{"formula": "distorted form of the adsorbate-free c-TaN(100) surface", "case": "surface Ta atom (bonded to 5 N, and to F and C of the adsorbate; 0.1 Å below the adsorbate-free surface's top heavy atom) beside reacted hexafluorobutadiene (split into C4F2 (on N and Ta) and 4 × F (on Ta)), surface concentration Γ = 0.65 nm⁻²", "xc": "r²SCAN ΔSCF on r²SCAN+rVV10 geometries", "remark": "its lab check passed, but had no case like this; the thin slab distorts; the surface is metastable, as it has a lower form; the slab is probably too thin, so it may be 0.4 eV off; its calibration, in a metal, may not carry over; other products may be lower", "binding energy of the Ta 4f7/2 photoemission line (zero at the Fermi level, calibrated using one measured line) [eV]": 25.06}